DFT results

* RuAl (Pm-3m), C-H pair (interstitial C and interstitial H), CsCl type structure, 108-site supercell, 3.38 Å apart, sharing 1 host neighbour, C beside 2 Al and 4 Ru, H beside 2 Ru and 2 Al: r²SCAN (remark: not checked against measurements) binding energy (positive if they attract) -0.023 eV
* Ru (No. 194), N_i-O_i defect pair, 96-site supercell, 3.16 Å apart, sharing 1 host neighbour, N beside 6 Ru, O beside 4 Ru: r²SCAN (remark: not checked against measurements) binding energy (positive if they attract) -0.160 eV
* CuAl$_2$ (No. 140), defect pair of interstitial oxygen and off-center chlorine substituting for aluminum, θ phase structure, 96-site supercell: RPBE on rescaled r2SCAN geometries (remark: not checked against measurements; the lone Cl has another site of nearly the same energy; may include binding to the vacancy beside Cl) binding energy (of the most stable configuration found, positive if they attract) 0.323 eV
* free-standing defect-free h-BN monolayer with one Mn adatom, at 6% biaxial tensile strain: RPBE on r2SCAN+rVV10 geometries (remark: the same calculation in r2SCAN+rVV10 missed its lab check) binding energy (at its deepest site, against the free atom, positive if bound) -0.08 eV, energy relative to the free atom (at the transition state for passing through) 3.55 eV
* Rh (Fm-3m), Cu-C pair (Cu on Rh's site and interstitial C), 108-site supercell, 3.32 Å apart, sharing 3 host neighbours, C beside 6 Rh: RPBE on rescaled r2SCAN geometries (remark: not checked against measurements) binding energy (positive if they attract) 0.141 eV
* one Sr atom on free-standing monolayer 1H-MoTe2 with one Te vacancy in the upper face: r2SCAN+rVV10 (remark: this method missed its lab check) binding energy (at its deepest site, against the free atom, positive if bound) 4.10 eV, energy relative to the free atom (at the transition state for passing through) 0.56 eV, energy relative to bulk Sr (at its deepest site) -2.12 eV, energy relative to bulk Sr (at the transition state for passing through) 2.54 eV, energy relative to an adatom on the pristine sheet (at its deepest site) -2.68 eV, energy relative to an adatom on the pristine sheet (at the transition state for passing through) 1.98 eV
* Mo (Im-3m), F-N pair (F off-centre on a vacant Mo site and interstitial N), 108-site supercell, 2.30 Å apart, sharing no host neighbours, F beside 3 Mo, N beside 5 Mo: PBEsol on rescaled r2SCAN geometries (remark: not checked against measurements; may include binding to the vacancy beside F; the interaction reaches far, so further shells and periodic images may matter) binding energy (positive if they attract) 1.250 eV
* one Cs atom on free-standing monolayer InSe with one Se vacancy in the upper face: r2SCAN+rVV10 (remark: this method missed its lab check) binding energy (at its deepest site, against the free atom, positive if bound) 2.71 eV, energy relative to bulk Cs (at its deepest site) -1.93 eV, energy relative to an adatom on the pristine sheet (at its deepest site) -0.82 eV
* one Al atom on free-standing pristine monolayer 1H-WSe$_2$, at 6% biaxial tension: RPBE on r2SCAN+rVV10 geometries (remark: the same calculation in r2SCAN+rVV10 missed its lab check; at its deepest site the atom has taken the place of one W, which it pushed off) binding energy (at its deepest site, against the free atom, positive if bound) 1.63 eV
* Cu (No. 225), substitutional-interstitial Ir-N pair (Ir on the Cu site), 108-site supercell, 3.16 Å apart, sharing 3 host neighbours, N beside 6 Cu: PBEsol on rescaled r2SCAN geometries (remark: not checked against measurements) binding energy (positive if they attract) -0.144 eV
* NiAl (Pm-3m), Cu-O pair (Cu on Ni's site and O off-centre on a vacant Ni site), CsCl type structure, 108-site supercell, 5.71 Å apart, on lattice sites 4.96 Å apart, sharing no host neighbours, O beside 4 Al and 1 Ni: r²SCAN (remark: not checked against measurements; may include binding to the vacancy beside O) binding energy (positive if they attract) 0.007 eV